With r2SCAN+rVV10+SOC, we obtain for a Ge(C) center (next to 4 Si) in Ti2Si3C5 (No. 44) (1 in every 25 substituted) (remark: doubtful: it includes the strain energy of another functional's geometry) a substitution energy of 2.64 eV. Calculations on Ir substituting for Pt in Y4PtAl3 (Pmm2) (1 in 4) with vdW-DF3-opt1 yield a substitution energy of 0.70 eV. With HSE, we obtain for Ni substituting for Co in Ta9Co2S6 (P-62m) (1 in 4) a substitution energy of -0.73 eV. With HSE, we obtain for a Hg(Au) center (12-fold site) in Au7Cu2 (No. 189) (1 in every 21 substituted) a substitution energy of 0.02 eV.